First-principles data

At the ωB97M-V/SMD//B3LYP-D4 level, the second intermediate in the aqueous cleavage of the Si-N bond of Si(NH2)(OH)2-N(SiH3)2 (a cluster model of silicon nitride) by water (helped by NH3) (3 further explicit waters, etchant at 1 mol/L, associative path; at this point: adduct) shows a Si-N Wiberg bond order (bond to the leaving group) of 0.66, an intrinsic atomic orbital charge on the central Si of 1.80 e and an intrinsic atomic orbital charge on the leaving N of -1.34 e.
At the ωB97M-V/SMD//B3LYP-D4 level, the first transition state in the aqueous cleavage of the Si-N bond of Si(NHSiH3)(OH)2-NHSiH3 (a cluster model of silicon nitride) by F⁻ with NH4⁺ (3 further explicit waters, etchant at 1 mol/L, its parts already together, associative path; at this point: Si-F forms) shows a Si-N Wiberg bond order (bond to the leaving group) of 0.76, an intrinsic atomic orbital charge on the central Si of 1.82 e, an intrinsic atomic orbital charge on the leaving N of -1.19 e and a Si-F Wiberg bond order (forming bond) of 0.17.
According to ωB97M-V/SMD//B3LYP-D4, the third intermediate in breaking the Si-N bond of the SiCN model cluster SiF3-N(CH3)SiH3 with HF2⁻ ions in water (3 further explicit waters, etchant at 1 mol/L, associative path; at this point: adduct) has a Si-N Wiberg bond order (bond to the leaving group) of 0.42, an intrinsic atomic orbital charge on the central Si of 1.96 e, an intrinsic atomic orbital charge on the leaving N of -0.80 e and a Si-O Wiberg bond order (new bond) of 0.49.
At the ωB97M-V/SMD//B3LYP-D4 level, the third transition state in the aqueous cleavage of the Si-N bond of Si(NH2)3-N(SiH3)2 (a cluster model of silicon nitride) by H2O2 (keeping its O-O bond) (3 further explicit waters, etchant at 1 mol/L, associative path; at this point: Si-O forms and H transfer) shows a Si-N Wiberg bond order (bond to the leaving group) of 0.65, an intrinsic atomic orbital charge on the central Si of 1.69 e, an intrinsic atomic orbital charge on the leaving N of -1.32 e and a Si-O Wiberg bond order (forming bond) of 0.21.
At the ωB97M-V/SMD//B3LYP-D4 level, the aqueous first transition state for Si-N bond cleavage of Si(OH)F2-NHSiH3, a Si3N4 cluster, by HF plus HCl (3 further explicit waters, etchant at 1 mol/L, its parts already together, associative path; at this point: Si-F forms and H transfer) shows a Si-N Wiberg bond order (bond to the leaving group) of 0.60, an intrinsic atomic orbital charge on the central Si of 2.01 e, an intrinsic atomic orbital charge on the leaving N of -0.99 e and a Si-F Wiberg bond order (forming bond) of 0.18.
At the ωB97M-V/SMD//B3LYP-D4 level, the fourth first-order saddle point for rupture of the Si-N bond of the SiF3-NHSi(CH3)3 cluster (a model of SiCN) by OH⁻ in aqueous solution (3 further explicit waters, etchant at 1 mol/L, associative path; at this point: Si-N breaks) shows a Si-N Wiberg bond order (bond to the leaving group) of 0.14, an intrinsic atomic orbital charge on the central Si of 2.00 e and an intrinsic atomic orbital charge on the leaving N of -0.98 e.
At the ωB97M-V/SMD//B3LYP-D4 level, the fifth transition state in the aqueous cleavage of the Si-N bond of Si(NH2)F2-NHSiH3 (a cluster model of silicon nitride) by HF2⁻ with NH4⁺ (3 further explicit waters, etchant at 1 mol/L, its parts already together, associative path; at this point: Si-N breaks) shows a Si-N Wiberg bond order (bond to the leaving group) of 0.04, an intrinsic atomic orbital charge on the central Si of 2.00 e and an intrinsic atomic orbital charge on the leaving N of -1.03 e.
At the ωB97M-V/SMD//B3LYP-D4 level, the second transition state in the aqueous cleavage of the Si-N bond of SiH(OH)2-NHSiH3 (a cluster model of silicon nitride) by H3PO4 with H3O⁺ (3 further explicit waters, etchant at 1 mol/L, its parts already together, associative path; at this point: Si-N breaks) shows a Si-N Wiberg bond order (bond to the leaving group) of 0.19, an intrinsic atomic orbital charge on the central Si of 1.66 e and an intrinsic atomic orbital charge on the leaving N of -0.99 e.
At the ωB97M-V/SMD//B3LYP-D4 level, the TS1 structure on the aqueous-phase pathway for Si–N scission of SiF3-N(CH3)SiH3 (a molecular model of SiCN) by the HF2⁻ anion (3 further explicit waters, etchant at 1 mol/L, associative path; at this point: Si-F forms) shows a Si-N Wiberg bond order (bond to the leaving group) of 0.83, an intrinsic atomic orbital charge on the central Si of 2.03 e, an intrinsic atomic orbital charge on the leaving N of -1.04 e and a Si-F Wiberg bond order (forming bond) of 0.12.
At the ωB97M-V/SMD//B3LYP-D4 level, the fourth transition state in the aqueous cleavage of the Si-N bond of SiF2-NH in the ring SiF2NH(SiH2NH)3 (a cluster model of silicon nitride) by F⁻ (3 further explicit waters, etchant at 1 mol/L, associative path; at this point: Si-N breaks) shows a Si-N Wiberg bond order (bond to the leaving group) of 0.08, an intrinsic atomic orbital charge on the central Si of 1.93 e and an intrinsic atomic orbital charge on the leaving N of -1.01 e.
According to ωB97M-V/SMD//B3LYP-D4, the fourth transition state in the aqueous cleavage of the Si-N bond of Si(NHSiH3)F2-NHSiH3 (a cluster model of silicon nitride) by HF (3 further explicit waters, etchant at 1 mol/L, associative path; at this point: Si-N breaks) has a Si-N Wiberg bond order (bond to the leaving group) of 0.09, an intrinsic atomic orbital charge on the central Si of 1.95 e and an intrinsic atomic orbital charge on the leaving N of -1.01 e.
At the ωB97M-V/SMD//B3LYP-D4 level, the intermediate in the aqueous cleavage of the Si-N bond of SiF3-N(SiH3)2 (a cluster model of silicon nitride) by acid hydrolysis with H3O⁺ (no further explicit waters, etchant at 1 mol/L, associative path; at this point: adduct) shows a Si-N Wiberg bond order (bond to the leaving group) of 0.53, an intrinsic atomic orbital charge on the central Si of 2.04 e, an intrinsic atomic orbital charge on the leaving N of -1.09 e and a Si-O Wiberg bond order (new bond) of 0.43.
At the ωB97M-V/SMD//B3LYP-D4 level, intermediate II of the aqueous-phase hydrolysis of Si–N in SiF3–NHSi(CH3)3 (SiCN cluster) (3 further explicit waters, in pure water, associative path; at this point: adduct) shows a Si-N Wiberg bond order (bond to the leaving group) of 0.70, an intrinsic atomic orbital charge on the central Si of 1.95 e, an intrinsic atomic orbital charge on the leaving N of -1.14 e and a Si-O Wiberg bond order (new bond) of 0.69.
At the ωB97M-V/SMD//B3LYP-D4 level, the second transition state in the aqueous cleavage of the Si-N bond of Si(NH2)F2-N(SiH3)2 (a cluster model of silicon nitride) by two HF (3 further explicit waters, etchant at 1 mol/L, its parts already together, associative path; at this point: Si-F forms and H transfer) shows a Si-N Wiberg bond order (bond to the leaving group) of 0.71, an intrinsic atomic orbital charge on the central Si of 1.94 e, an intrinsic atomic orbital charge on the leaving N of -1.34 e and a Si-F Wiberg bond order (forming bond) of 0.08.
According to ωB97M-V/SMD//B3LYP-D4, the first transition state in the aqueous cleavage of the Si-N bond of Si(CH3)(NH2)2-NHSiH3 (a cluster model of SiCN) by HF2⁻ with NH4⁺ (3 further explicit waters, etchant at 1 mol/L, its parts already together, associative path; at this point: Si-F forms) has a Si-N Wiberg bond order (bond to the leaving group) of 0.82, an intrinsic atomic orbital charge on the central Si of 1.67 e, an intrinsic atomic orbital charge on the leaving N of -1.17 e and a Si-F Wiberg bond order (forming bond) of 0.17.
According to ωB97M-V/SMD//B3LYP-D4, the intermediate in the aqueous cleavage of the Si-N bond of Si(SiH3)3-NHSiH3 (a cluster model of silicon-rich nitride) by HF (3 further explicit waters, etchant at 1 mol/L, associative path; at this point: adduct) has a Si-N Wiberg bond order (bond to the leaving group) of 0.33, an intrinsic atomic orbital charge on the central Si of 0.48 e, an intrinsic atomic orbital charge on the leaving N of -0.96 e and a Si-F Wiberg bond order (new bond) of 0.40.
At the ωB97M-V/SMD//B3LYP-D4 level, the second transition state in the aqueous cleavage of the Si-N bond of Si(OSiH3)3-NHSiH3 (a cluster model of silicon oxynitride) by H2PO4⁻ (3 further explicit waters, etchant at 1 mol/L, associative path; at this point: 2 H transfers) shows a Si-N Wiberg bond order (bond to the leaving group) of 0.61, an intrinsic atomic orbital charge on the central Si of 1.82 e and an intrinsic atomic orbital charge on the leaving N of -1.07 e.
At the ωB97M-V/SMD//B3LYP-D4 level, the third intermediate in the aqueous cleavage of the Si-N bond of Si(NH2)2(OH)-NHSiH3 (a cluster model of silicon nitride) by OH⁻ (6 further explicit waters, etchant at 1 mol/L, associative path; at this point: adduct) shows a Si-N Wiberg bond order (bond to the leaving group) of 0.72, an intrinsic atomic orbital charge on the central Si of 1.74 e and an intrinsic atomic orbital charge on the leaving N of -1.18 e.
According to ωB97M-V/SMD//B3LYP-D4, TS3 for Si–N cleavage in Si(NH2)2(OH)-NHSiH3 (Si3N4 cluster model) by H3PO4 in water (no further explicit waters, etchant at 1 mol/L, associative path; at this point: H transfer) has a Si-N Wiberg bond order (bond to the leaving group) of 0.59, an intrinsic atomic orbital charge on the central Si of 1.77 e and an intrinsic atomic orbital charge on the leaving N of -1.09 e.
According to ωB97M-V/SMD//B3LYP-D4, silicon nitride cluster SiF3-NHSiH3, first transition state of aqueous Si-N bond cleavage by acid hydrolysis with H3O⁺ (no further explicit waters, etchant at 1 mol/L, associative path; at this point: Si-O forms) has a Si-N Wiberg bond order (bond to the leaving group) of 0.63, an intrinsic atomic orbital charge on the central Si of 2.13 e, an intrinsic atomic orbital charge on the leaving N of -0.98 e and a Si-O Wiberg bond order (forming bond) of 0.07.
According to ωB97M-V/SMD//B3LYP-D4, the sixth transition state in the aqueous cleavage of the Si-N bond of Si(NH2)3-N(SiH3)2 (a cluster model of silicon nitride) by HF with H3PO4 (3 further explicit waters, etchant at 1 mol/L, its parts already together, associative path; at this point: H transfer) has a Si-N Wiberg bond order (bond to the leaving group) of 0.64, an intrinsic atomic orbital charge on the central Si of 1.70 e and an intrinsic atomic orbital charge on the leaving N of -1.32 e.
According to ωB97M-V/SMD//B3LYP-D4, the second intermediate in the aqueous cleavage of the Si-N bond of SiF3-NHSi(NH2)3 (a cluster model of silicon nitride) by OH⁻ (3 further explicit waters, etchant at 1 mol/L, associative path; at this point: adduct) has a Si-N Wiberg bond order (bond to the leaving group) of 0.42, an intrinsic atomic orbital charge on the central Si of 1.99 e, an intrinsic atomic orbital charge on the leaving N of -0.96 e and a Si-O Wiberg bond order (new bond) of 0.82.
At the ωB97M-V/SMD//B3LYP-D4 level, the third intermediate in the aqueous cleavage of the Si-N bond of Si(NH2)F2-NHSiH3 (a cluster model of silicon nitride) by HF with H3PO4 (3 further explicit waters, etchant at 1 mol/L, its parts already together, associative path; at this point: adduct) shows a Si-N Wiberg bond order (bond to the leaving group) of 0.48, an intrinsic atomic orbital charge on the central Si of 1.91 e, an intrinsic atomic orbital charge on the leaving N of -0.93 e and a Si-O Wiberg bond order (new bond) of 0.52.
At the ωB97M-V/SMD//B3LYP-D4 level, the fifth transition state in the aqueous cleavage of the Si-N bond of Si(SiH3)2(NH2)-NHSiH3 (a cluster model of silicon-rich nitride) by OH⁻ (3 further explicit waters, etchant at 1 mol/L, associative path; at this point: 2 Si-N bonds break and H transfer) shows a Si-N Wiberg bond order (bond to the leaving group) of 0.20, an intrinsic atomic orbital charge on the central Si of 1.11 e and an intrinsic atomic orbital charge on the leaving N of -0.98 e.
At the ωB97M-V/SMD//B3LYP-D4 level, intermediate 1 for Si-N scission in Si(NH2)2(OH)-N(SiH3)2 (Si3N4 cluster model) by aqueous H2F3⁻ (3 further explicit waters, etchant at 1 mol/L, associative path; at this point: adduct) shows a Si-N Wiberg bond order (bond to the leaving group) of 0.66, an intrinsic atomic orbital charge on the central Si of 1.81 e, an intrinsic atomic orbital charge on the leaving N of -1.34 e and a Si-F Wiberg bond order (new bond) of 0.49.
According to ωB97M-V/SMD//B3LYP-D4, the first transition state in the aqueous cleavage of the Si-N bond of Si(NH2)2-NH in the ring Si(NH2)2NH(SiH2NH)3 (a cluster model of silicon nitride) by OH⁻ (3 further explicit waters, etchant at 1 mol/L, associative path; at this point: Si-O forms) has a Si-N Wiberg bond order (bond to the leaving group) of 0.74, an intrinsic atomic orbital charge on the central Si of 1.70 e, an intrinsic atomic orbital charge on the leaving N of -1.18 e and a Si-O Wiberg bond order (forming bond) of 0.18.
According to ωB97M-V/SMD//B3LYP-D4, the INT3 species formed when aqueous HF cleaves the Si-N bond of the silicon nitride cluster model SiF3-NHSiF3 (3 further explicit waters, etchant at 1 mol/L, associative path; at this point: adduct) has a Si-N Wiberg bond order (bond to the leaving group) of 0.37, an intrinsic atomic orbital charge on the central Si of 2.00 e, an intrinsic atomic orbital charge on the leaving N of -0.99 e and a Si-O Wiberg bond order (new bond) of 0.43.